{"compound": "amorphous In-Ga oxide (In:Ga = 1:2)", "system": "Ga atom (neighbours O at 1.81, 1.83, 1.89 and 1.89 Å; nearest metal Ga at 2.99 Å; 4.85 Å from the defect) at an O vacancy holding one H (charge 0; as H on metal; the missing O was bonded to 2 Ga; nearest metals Ga at 1.6 Å, Ga at 1.9 Å, Ga at 2.6 Å, In at 3.2 Å and Ga at 3.5 Å)", "method": "DFT (r2SCAN)", "remark": "a learned potential made the glass; it may ionize in a larger cell; this form is never the stable one in HSE06", "net s spin on the atom (in its PAW sphere) [electrons]": 0.004, "net p spin on the atom (in its PAW sphere) [electrons]": 0.003, "net d spin on the atom (in its PAW sphere) [electrons]": 0.001}
{"compound": "a-InGaZnO4", "system": "O atom (neighbours Ga at 1.85 Å (which has 4 O), Ga at 1.85 Å (3 O), In at 2.14 Å (5 O); 2.66 Å from the defect) at an O vacancy (charge +1; the missing O was bonded to 1 In, 1 Ga and 1 Zn; nearest metals Zn at 1.9 Å, Ga at 2.0 Å, In at 2.6 Å, Ga at 2.6 Å and In at 2.9 Å)", "method": "HSE06 on r²SCAN geometries", "remark": "a learned potential made the glass; it may ionize in a larger cell; this form is never the stable one in HSE06", "net s spin on the atom (in its PAW sphere) [electrons]": 0.006, "net p spin on the atom (in its PAW sphere) [electrons]": 0.047}
{"compound": "amorphous Ga-Zn mixed oxide with a molar Ga-to-Zn ratio of 1:1", "system": "Zn atom (neighbours O at 1.86, 1.92 and 1.97 Å; nearest metal Zn at 2.84 Å; 1.97 Å from the defect) at an O vacancy (charge +1; the missing O was bonded to 1 Ga and 3 Zn; nearest metals Zn at 1.9 Å, Zn at 2.0 Å, Zn at 2.1 Å, Ga at 2.1 Å and Ga at 3.2 Å)", "method": "LAK on r²SCAN geometries", "remark": "a learned potential made the glass; this form is never the stable one in HSE06", "net s spin on the atom (in its PAW sphere) [electrons]": 0.007, "net p spin on the atom (in its PAW sphere) [electrons]": 0.015, "net d spin on the atom (in its PAW sphere) [electrons]": 0.011}
{"compound": "amorphous In-Zn mixed oxide with a molar In-to-Zn ratio of 1:3", "system": "Zn atom (neighbours O at 1.93, 1.93, 1.99 and 2.04 Å; nearest metal Zn at 2.69 Å; 2.54 Å from the defect) at interstitial H (charge 0; as H on metal; nearest metals Zn at 1.7 Å, Zn at 2.1 Å, Zn at 2.5 Å, Zn at 2.8 Å and Zn at 3.1 Å)", "method": "HSE06 on r²SCAN geometries", "remark": "a learned potential made the glass; the structure isn't a minimum in HSE06; this form is never the stable one in HSE06", "net s spin on the atom (in its PAW sphere) [electrons]": -0.002, "net p spin on the atom (in its PAW sphere) [electrons]": -0.002, "net d spin on the atom (in its PAW sphere) [electrons]": 0.004}